β-SiC, Ag atom occupying a Si lattice site (Ag_Si), total magnetic moment 2 μB for q = +1 and 3 μB for q = 0; DD-r2SCAN (remark: such values missed their lab check); energy released on relaxing charge state +1 from the equilibrium geometry of charge state 0 to its own 0.20 eV; Huang–Rhys factor on the q = +1 potential energy surface, starting from the q = 0 structure 2.8; effective phonon energy at charge +1, +1/0 configuration coordinate 55 meV; energy released on relaxing charge state 0 from the equilibrium geometry of charge state +1 to its own 0.21 eV; Huang–Rhys factor on the q = 0 potential energy surface, starting from the q = +1 structure 2.8; effective phonon energy at charge 0, +1/0 configuration coordinate 58 meV